Crystal	System	Theory	Remark	Vacancy-mediated migration barrier into an adjacent Ni vacancy [eV]
Be_Ni substitutional defect in amorphous Ni60Nb40	arithmetic mean over sites	RPBE on r2SCAN geometries	not checked against measurements; a learned potential made the glass; only 2 sites gave a value; sites were chosen for an easy hop of the host's atom	0.14